Calculated properties

Within HSE06 ΔSCF, a Si atom (bonded to 2 O at 1.61 to 1.62 Å, 1 N at 1.70 Å and 1 Si at 2.33 Å; bonded to the added N; 1.3 Å into the amorphous SiO2 from the interface) at a Si dangling bond (backed by two O and one Si) with added NH2 (charge 0; 1.7 Å into the amorphous SiO2 from the interface) in a stack of SiO2 on Si(110) (remark: atoms' shifts narrowly missed their lab check; one small model of the interface; the frozen core made Si's shifts 12% too large in test molecules; includes this model's interface dipole) is found to have a core-level Si 2p binding-energy shift (relative to the mean line inside the Si without the defect) of 2.02 eV.
A sulfur-for-arsenic substitution complexed with a silicon-for-gallium substitution in gallium arsenide (charge 0, atom: Si with 3 As at 2.44 to 2.45 Å and 1 S at 3.10 Å, part of the defect) was studied in PBEsol ΔSCF on r²SCAN geometries (remark: such values missed their lab check; one k-point can split like atoms by about 0.3 eV; the frozen core may make Si's shifts 10 to 20% too large; less sure, as charge may have moved towards the hole), where its core-level Si 2p binding-energy shift (relative to Si on Ga's site at charge +1) equals -1.49 eV.
A Si atom (bonded to 2 Si at 2.34 to 2.36 Å and 1 Ge at 2.49 Å; 2.1 Å from the defect's centre; 7.8 Å into the Si0.75Ge0.25 from the interface) at a Si vacancy (charge -1; spin moment 1 μB; 8.9 Å into the Si0.75Ge0.25 from the interface) in a stack of SiO2/Si0.75Ge0.25(001) stack with the Si0.75Ge0.25 coherently strained to silicon was studied in PBEsol ΔSCF on HSE06 geometries (remark: atoms' shifts narrowly missed their lab check; one small model of the interface; the alloy is an ordered stand-in; the mean of any spin-split line; the frozen core made Si's shifts 12% too large in test molecules), where its core-level Si 2p binding-energy shift (relative to the mean line inside the Si0.75Ge0.25 without the defect) equals -0.55 eV.
Within HSE06 ΔSCF, a Si atom (bonded to 3 O at 1.61 to 1.65 Å and 1 S at 2.13 Å; bonded to the added S; 0.2 Å into the amorphous SiO2 from the interface) at an O vacancy with added S (charge 0; 0.7 Å into the amorphous InGaZnO4 from the interface) in a stack of amorphous InGaZnO4 capped with amorphous SiO2 (remark: atoms' shifts narrowly missed their lab check; one small model of the interface; the frozen core made Si's shifts 12% too large in test molecules) is found to have a core-level Si 2p binding-energy shift (relative to the same atom without the defect) of -0.14 eV.
A Si atom (bonded to 3 Si at 2.36 to 2.50 Å; 2.1 Å from the defect's centre; 8.2 Å into the Si from the other interface) at a Si vacancy (charge 0; 9.3 Å into the Si from the interface) in a stack of Si3N4/Si(001) interface was studied in PBEsol ΔSCF on HSE06 geometries (remark: atoms' shifts narrowly missed their lab check; one small model of the interface; the frozen core made Si's shifts 12% too large in test molecules), where its core-level Si 2p binding-energy shift (relative to the mean line inside the Si without the defect) equals -0.02 eV, its initial-state part of the Si 2p shift (relative to the mean line inside the Si without the defect) equals 0.47 eV and its final-state (screening) part of the Si 2p shift (relative to the mean line inside the Si without the defect) equals -0.49 eV.
Within r²SCAN ΔSCF on HSE06 geometries, a Si atom (bonded to 1 O at 1.69 Å and 3 Si at 2.34 to 2.54 Å; 1.3 Å from the defect's centre; 0.5 Å into the Si from the Si/SiO2 interface at the channel's lower face) at an O vacancy (charge 0; 0.2 Å into the Si from the Si/SiO2 interface at the channel's lower face) in a stack of HfO2/SiO2/Si(001) (remark: atoms' shifts narrowly missed their lab check; one small model of the interface; the frozen core made Si's shifts 12% too large in test molecules) is found to have a core-level Si 2p binding-energy shift (relative to the mean line inside the Si without the defect) of 1.24 eV.
A Si atom (bonded to 3 O at 1.62 to 1.63 Å and 1 Si at 2.35 Å; 1.3 Å from the defect's centre; 5.1 Å into the amorphous SiO2 from the interface) at an O vacancy (charge 0; 4.4 Å into the amorphous SiO2 from the interface) in a stack of heterostructure of SiO2 on 4H-SiC with (11-20) substrate orientation was studied in r²SCAN ΔSCF on HSE06 geometries (remark: atoms' shifts narrowly missed their lab check; one small model of the interface; the frozen core made Si's shifts 12% too large in test molecules; includes this model's interface dipole), where its core-level Si 2p binding-energy shift (relative to the mean line inside the 4H-SiC without the defect) equals 1.73 eV.
Within HSE06 ΔSCF, a Si atom (bonded to 2 Si at 2.40 to 2.44 Å and 1 Ge at 2.46 Å; 0.0 Å from the defect's centre; 0.2 Å into the Si0.5Ge0.5 from the Si0.5Ge0.5/SiO2 interface at the channel's upper face) at a Si dangling bond (backed by two Si and one Ge) (charge -1; 0.2 Å into the Si0.5Ge0.5 from the Si0.5Ge0.5/SiO2 interface at the channel's upper face) in a stack of HfO2/SiO2/Si0.5Ge0.5(001) (channel strained to Si) (remark: atoms' shifts narrowly missed their lab check; one small model of the interface; the alloy is an ordered stand-in; the frozen core made Si's shifts 12% too large in test molecules) is found to have a core-level Si 2p binding-energy shift (relative to the same atom without the defect) of -1.37 eV.
Within r²SCAN ΔSCF on HSE06 geometries, a Si atom (bonded to 3 O at 1.59 to 1.71 Å and 1 N at 1.73 Å; 3.1 Å from the defect's centre; 0.9 Å into the amorphous SiO2 from the interface) at a Ga dangling bond (backed by three N) with added H (charge +2; 0.3 Å into the amorphous SiO2 from the interface) in a stack of GaN(1-100) with an overlayer of SiO2 (remark: atoms' shifts narrowly missed their lab check; one small model of the interface; the passivant doesn't stay bonded at the defect; a bond of the stack has broken; the defect has rebonded away from its first site; the frozen core made Si's shifts 12% too large in test molecules) is found to have a core-level Si 2p binding-energy shift (relative to the same atom without the defect) of 1.99 eV.
Within HSE06 ΔSCF on r²SCAN geometries, an interstitial rhodium atom in beta-silicon nitride (charge -3, atom: Si with 4 N at 1.82 to 1.93 Å and 1 Rh at 2.38 Å, 2.4 Å from the defect) (remark: such values missed their lab check; metastable, as the same atoms form a lower defect; the frozen core may make Si's shifts 10 to 20% too large) is found to have a core-level Si 2p binding-energy shift (relative to the perfect crystal) of -2.39 eV.
A Si atom (bonded to 3 N at 1.79 to 1.86 Å and 1 Ga at 2.47 Å; 1.6 Å from the defect's centre; 0.8 Å into the amorphous Si3N4 from the interface at the N face (000-1) of Al0.25Ga0.75N) at an N vacancy (charge -1; 0.8 Å into the Al0.25Ga0.75N from the interface at the N face (000-1) of Al0.25Ga0.75N) in a stack of Al0.25Ga0.75N with Si3N4 films on its polar faces was studied in r²SCAN ΔSCF on HSE06 geometries (remark: atoms' shifts narrowly missed their lab check; one small model of the interface; the frozen core made Si's shifts 12% too large in test molecules), where its core-level Si 2p binding-energy shift (relative to the same atom without the defect) equals -1.11 eV.
Within LAK ΔSCF on r²SCAN geometries, a Si atom (bonded to 4 O at 1.58 to 1.69 Å; bonded to the added O; 2.8 Å into the amorphous SiO2 from the electrode's outer plane) at interstitial O (1.8 Å into the amorphous SiO2 from the electrode's outer plane) in a stack of amorphous SiO2 sandwiched between TiN(001) electrodes with 1.7 additional O atoms/nm² (remark: atoms' shifts narrowly missed their lab check; one small model of the interface; the shift's zero is unsure by a few tenths of an eV; the frozen core made Si's shifts 12% too large in test molecules) is found to have a core-level Si 2p binding-energy shift (relative to the mean line 3 to 5.5 Å from the metal in the amorphous SiO2 without the defect) of -0.64 eV.
Within PBEsol ΔSCF on r²SCAN geometries, bismuth at a substitutional site complexed with tellurium at a substitutional site in silicon (charge +1, atom: Si with 3 Si at 2.34 to 2.36 Å and 1 Te at 2.56 Å, 2.6 Å from the defect) (remark: such values missed their lab check; one k-point can split like atoms by about 0.3 eV; the frozen core may make Si's shifts 10 to 20% too large) is found to have a core-level Si 2p binding-energy shift (relative to the perfect crystal) of 0.66 eV.
Within PBEsol ΔSCF on HSE06 geometries, a Si atom (bonded to 4 Si at 2.36 to 2.39 Å; 2.7 Å from the defect's centre; 4.8 Å into the Si from the interface) at interstitial H (charge -1; 7.4 Å into the Si from the interface) in a stack of Si4O5N2/Si(001) interface (remark: atoms' shifts narrowly missed their lab check; one small model of the interface; the frozen core made Si's shifts 12% too large in test molecules) is found to have a core-level Si 2p binding-energy shift (relative to the same atom without the defect) of -0.54 eV, an initial-state part of the Si 2p shift (relative to the same atom without the defect) of -0.51 eV and a final-state (screening) part of the Si 2p shift (relative to the same atom without the defect) of -0.03 eV.
Within HSE06 ΔSCF, a Si atom (bonded to 4 O at 1.57 to 1.64 Å; bonded to the added O; 0.3 Å into the amorphous SiO2 from the interface) at interstitial O (charge -2; 1.1 Å into the amorphous HfO2 from the interface) in a stack of amorphous HfO2 on amorphous SiO2 (remark: atoms' shifts narrowly missed their lab check; one small model of the interface; the frozen core made Si's shifts 12% too large in test molecules) is found to have a core-level Si 2p binding-energy shift (relative to the same atom without the defect) of -1.54 eV.
A Si atom (bonded to 2 Si at 2.34 to 2.42 Å and 1 Ge at 2.42 Å; 2.0 Å from the defect's centre; 6.4 Å into the Si0.5Ge0.5 from the interface) at a Si vacancy (charge -2; 7.7 Å into the Si0.5Ge0.5 from the interface) in a stack of pseudomorphic Si0.5Ge0.5/Si(001) was studied in r²SCAN ΔSCF on HSE06 geometries (remark: atoms' shifts narrowly missed their lab check; one small model of the interface; not converged with the cell's size; the frozen core made Si's shifts 12% too large in test molecules), where its core-level Si 2p binding-energy shift (relative to the mean line inside the Si0.5Ge0.5 without the defect) equals -0.98 eV.